crystal, space group, theory, result
Ba₃TaZr₂O₉, P4/mmm, MACE-MPA-0 (machine-learned potential), enthalpy of formation -3.26 eV per atom
PbCaTi₂O₆, Cmcm, LAK, orientationally averaged effective hole mass (harmonic average) 0.561 mₑ
AuCuFe₂Sb₂, P4̄m2, MACE-MPA-0 (machine-learned potential), frequency of the lowest Γ-point optical mode (negative values denote imaginary frequencies) 60.52 1/cm
Hf₂ZrTiO₈, I4̄2m, DFT-r2SCAN, mean atomic volume 10.9 Å³ per atom